{"formula": "step from cyclo[C(CHCH₂)CHCHCHCHCH]* and O* (initial state) to cyclo[C(CHCH)CHCHCHCHCH]* and OH* (final state) on the Ru(10-11) facet", "xc": "rev-vdW-DF2", "carbon-hydrogen distance in the activated complex (bond being broken) [Å]": 1.60, "H-O bond length in the transition state (forming bond) [Å]": 1.30, "abs(ν_imag) at the TS, rigid slab [cm-1]": 1621, "total net Bader charge of the adsorbed species in the TS geometry [e]": -1.38, "E_ZPE(TS) − E_ZPE(IS) [eV]": -0.14}
{"formula": "H atom transfer from adsorbed CH₃CH₂CH₃ to the Si-terminated (112) surface of tetragonal WSi₂, leaving CH₃CH₂CH₂*", "xc": "rev-vdW-DF2", "carbon-hydrogen distance in the activated complex (bond being broken) [Å]": 1.45, "abs(ν_imag) at the TS, rigid slab [cm-1]": 1376, "total net Bader charge of the adsorbed species in the TS geometry [e]": -0.37, "E_ZPE(TS) − E_ZPE(IS) [eV]": -0.14}
{"formula": "surface reaction CH₃NCH₂_ads → CH₃NCH_ads + H_ads on Al₃Sc(111), Al/Sc termination", "xc": "rev-vdW-DF2", "carbon-hydrogen distance in the activated complex (bond being broken) [Å]": 1.62, "abs(ν_imag) at the TS, rigid slab [cm-1]": 858, "total net Bader charge of the adsorbed species in the TS geometry [e]": -1.75, "E_ZPE(TS) − E_ZPE(IS) [eV]": -0.13}
{"formula": "H loss from cyclo[C(C)CHCHCHCH]* to the surface, giving cyclo[C(C)CCHCHCH]* + H*, on Rh(111)", "xc": "rev-vdW-DF2", "carbon-hydrogen distance in the activated complex (bond being broken) [Å]": 1.63, "abs(ν_imag) at the TS, rigid slab [cm-1]": 787, "total net Bader charge of the adsorbed species in the TS geometry [e]": -0.49, "E_ZPE(TS) − E_ZPE(IS) [eV]": -0.16}